Computed values

Mn$_7$FeO$_{10}$Cl$_3$ [Fm$\bar{3}$m]
functional: r²SCAN+U
site-projected magnetic moment of Fe: -4.04 μB
site-projected magnetic moment of Cl: 0.09 μB

Fe$_2$Pt [Pnma]
functional: DFT (r2SCAN)
site-projected magnetic moment of Pt: 0.38 μB

Rb$_3$Y$_3$PuSe$_8$ [R$\bar{3}$m]
functional: r²SCAN+rVV10
site-projected magnetic moment of Pu: 4.19 μB

FeNi$_9$Zn$_2$ [P4/mmm]
functional: DFT (r2SCAN)
site-projected magnetic moment of Fe: 3.14 μB
site-projected magnetic moment of Zn: -0.04 μB

AgMnF4·4H2O [P2_1/m]
functional: r²SCAN+U+rVV10
site-projected magnetic moment of Mn: 3.37 μB

Ba$_3$Co$_4$Ge$_4$ [I$\bar{4}$3m]
functional: DFT (r2SCAN)
site-projected magnetic moment of Ge: -0.04 μB

Fe3Rh4Al [Pmmm]
functional: DFT (r2SCAN)
site-projected magnetic moment of Al: -0.04 μB

Na3YbF7 [Cm]
functional: DFT (r2SCAN)
site-projected magnetic moment of Yb: 1.29 μB

ZrNi$_9$In$_2$ [R$\bar{3}$m]
functional: DFT (r2SCAN)
site-projected magnetic moment of Zr: -0.09 μB

Rb$_4$Y$_3$PuO$_8$ [R$\bar{3}$m]
functional: DFT (r2SCAN)
site-projected magnetic moment of Pu: 4.36 μB

RbMgVBr$_6$ [C2]
functional: r²SCAN+U+rVV10
site-projected magnetic moment of V: 1.85 μB

Rb$_2$NaVOF$_5$ [I4mm]
functional: r²SCAN+U
site-projected magnetic moment of V: 0.75 μB
site-projected magnetic moment of O: -0.11 μB